Computed values

HfSeH2 (space group R3m), on the lattice of HfSH2; hybrid DFT (HSE06); theoretical band gap 1.02 eV
monoclinic GaAlIn₂Se₄ (space group Cm, #8); hybrid DFT (HSE06); lattice constant a 6.366 Å; lattice constant b 12.73 Å; density 4.717 g/cm³; mean distance to the nearest neighbour 2.549 Å; β of the conventional cell 119.2 °; shortest distance from Al to its first shell of neighbours 2.369 Å